Simulation summary

Within r²SCAN+rVV10, the etch step (*O)3Si(OH) + HCl(g) → (*O)2SiCl(OH) + *OH (HCl breaking the Si-O back bond) on low quartz SiO₂(101̄0) with 7.6 vicinal silanols per square nanometre (1.31 nm² surface cell) is found to have a length of the new Si-Cl bond in the product of 2.05 Å and a length of the new O-H bond in the product of 0.97 Å.

Within r²SCAN+rVV10, the etch step (*GeCl)(*Si)2SiCl + HCl(g) → (*GeCl)(*Si)SiCl2 + *SiH (HCl breaking the Si-Si back bond) on (2×1) Si₀.₅Ge₀.₅(100) with one chlorine atom chemisorbed on each atom of the surface dimers (central Si, starting bonds to Cl/Si/Si/Ge = 2.05/2.34/2.36/2.47 Å, dissociation of the 2.36 Å bond, 1.22 nm² per cell) (remark: one random arrangement of the alloy) is found to have a length of the new Si-Cl bond in the product of 2.05 Å and a length of the new Si-H bond in the product of 1.49 Å.